Computed values

Pb4CdS4Te (I4/m), -0.5% uniaxial strain along [100] by r²SCAN => energy relative to the unstrained cell 0.177 meV/atom, uniaxial stress, positive in tension -0.369 GPa
Pt2Si (I4/mmm), +3.6% biaxial strain in the (100) plane, other dimensions held by PET-OMat-S (machine-learned potential) => energy relative to the unstrained cell 48.12 meV/atom, mean in-plane stress, positive in tension 12.32 GPa
tetradymite-type Sb2SeTe2, -3% (11-20) biaxial strain by vdW-DF-cx => energy relative to the unstrained cell 15.23 meV/atom, mean in-plane stress, positive in tension -2.830 GPa
β-cesium tin tribromide, -1.5% (001) biaxial strain by r²SCAN => energy relative to the unstrained cell 2.201 meV/atom, mean in-plane stress, positive in tension -0.569 GPa
Ti4Ru6Bi2SbAs (Cm, no. 8), -1% (001) biaxial strain by r²SCAN => energy relative to the unstrained cell 3.566 meV/atom, mean in-plane stress, positive in tension -3.162 GPa
Zr3Co3Zn2Hg (Amm2, no. 38), (001)-plane biaxial strain: -4.5%, cell clamped out of plane by r²SCAN (remark: doubtful) => energy relative to the unstrained cell 65.11 meV/atom, mean in-plane stress, positive in tension -15.96 GPa
Co4Ni (Immm), -1% biaxial strain in the (100) plane by EAM (force field) => energy relative to the unstrained cell 2.429 meV/atom, mean in-plane stress, positive in tension -3.240 GPa
Pb7STe6 (C2/m, no. 12), -0.5% (001) biaxial strain by SevenNet-0 (machine-learned potential) => energy relative to the unstrained cell 0.365 meV/atom, mean in-plane stress, positive in tension -0.342 GPa
chalcopyrite cadmium tin arsenide, +1.5% (110) biaxial strain by r²SCAN => energy relative to the unstrained cell 3.845 meV/atom, mean in-plane stress, positive in tension 1.510 GPa
In3AlGaP2As3 (Pm), -0.8% uniaxial strain along [001] by PBEsol => energy relative to the unstrained cell 0.555 meV/atom, uniaxial stress, positive in tension -0.873 GPa
Au3Mg4 (I4/mmm, no. 139), (110)-plane biaxial strain: +3.6%, cell clamped out of plane by PET-OMat-S (machine-learned potential) => energy relative to the unstrained cell 21.01 meV/atom, mean in-plane stress, positive in tension 4.463 GPa
Au8Ag (I4/mmm, no. 139), uniaxial strain ∥ [110]: +1%, transverse dimensions constant by r²SCAN (remark: doubtful: the k-mesh, or the interpolation on it, may be too coarse) => energy relative to the unstrained cell 1.093 meV/atom, uniaxial stress, positive in tension 1.954 GPa